Simulation summary

We ran RPA@r²SCAN on SbGaH6 (#225) and found that its energy of formation is 0.50 eV per atom.

We ran AM05 on Ta3V7FeAl (P3m1) (remark: doubtful: it includes the strain energy of another functional's geometry) and found that its energy of formation is -0.13 eV per atom.

When VRhTe (#216) is calculated with SOGGA, the energy of formation is -0.13 eV per atom.

We ran r²SCAN on an atomically thin sheet of Nb2MoS6 and found that its energy of formation is -1.11 eV per atom.

When PtZrMoSe6 (#156) is calculated with r²SCAN+rVV10, the energy of formation is -0.78 eV per atom.

We ran r²SCAN+rVV10 on CaBaTi2O6 (#99) and found that its energy of formation is -3.47 eV per atom.

We ran r²SCAN-L on Al7GaP2As6 (#25) (remark: doubtful: it includes the strain energy of another functional's geometry) and found that its energy of formation is -0.61 eV per atom.

We ran LDA on AgSn (#99) and found that its energy of formation is 0.10 eV per atom.